DFT results

r2SCAN on r2SCAN+rVV10 geometries gives a surface Mo atom (bonded to O and 10 Mo, and to C of the adsorbate; 1.0 Å below the adsorbate-free surface's top heavy atom; one of 2 alike) beside reacted Mo(CO)6 (split into C5MoO5 (on Mo and O) and CO (on Mo)) on half-monolayer (2×1) phase of O in triply coordinated sites on Mo(110) (θ = 0.89 nm⁻²) (remark: other products may be lower) a Bader charge of Mo (ground state) of 0.59 e, a Bader charge of Mo (with the core hole, counting its charge) of 0.14 e and a range of the initial-state Mo 3d5/2 shifts over the like atoms (highest less lowest) of 0.08 eV.